Computed values

- Cmcm ScSi(010) on P41212 TeO2(100), fit 2: r²SCAN+rVV10 with HSE06 band edges (remark: this method failed a lab check: a barrier's change between two metals on one substrate) Ec − EF at the interface 1.28 eV, EF − Ev at the interface 2.85 eV
- CuZn(110) on SiO2(0001) (quartz structure): r²SCAN+rVV10 with HSE06 band edges Ec − EF at the interface 2.68 eV
- AlB2-type ThNi2 (0001)/hexagonal MoTe2 (0001) contact: r²SCAN+rVV10 with HSE06 band edges (remark: this method failed a lab check: a barrier's change between two metals on one substrate) Ec − EF at the interface 0.558 eV, EF − Ev at the interface 0.650 eV
- tetragonal Zr9S2 (101)/rhombohedral ZnSnF6 (01-12) contact: r²SCAN+rVV10 with HSE06 band edges (remark: this method failed a lab check: a barrier's change between two metals on one substrate) Ec − EF at the interface 0.267 eV, EF − Ev at the interface 6.06 eV
- Hf/BAs (110) contact: r²SCAN with HSE06 band edges (remark: this method failed a lab check: a barrier's change between two contacts on one III–V crystal; this method failed a lab check: a barrier's change between two nitrides or other such compounds on Si or Ge) Ec − EF at the interface 1.08 eV, EF − Ev at the interface 0.679 eV
- fcc Cu (111)/fergusonite NdNbO4 (010) contact: r²SCAN+rVV10 with HSE06 band edges (remark: this method failed a lab check: a barrier's change between two metals on one substrate; 4f levels left out) Ec − EF at the interface 0.958 eV, EF − Ev at the interface 4.23 eV
- cubic LaZn (110)/orthorhombic SiSe2 (110) contact, fit 2: r²SCAN+rVV10 with HSE06 band edges (remark: this method failed a lab check: a barrier's change between two metals on one substrate) Ec − EF at the interface 0.618 eV, EF − Ev at the interface 2.04 eV
- Td-MoTe2–monolayer ZrS3 interface: r²SCAN+rVV10 with HSE06 band edges (remark: this method failed a lab check: a barrier's change between two contacts, against spectra) Ec − EF at the interface 0.255 eV, EF − Ev at the interface 1.77 eV